{"compound": "orthorhombic calcium zirconium trioxide", "method": "r2SCAN+rVV10", "bulk modulus [GPa]": 167, "lab value": "bulk modulus 154 GPa (GdFeO3-type perovskite, isothermal, from high-pressure compression)"}
{"compound": "BaO11V6", "space_group": "P63/mmc, No. 194", "method": "revPBE+D3", "volume [Å³/atom]": 10.7}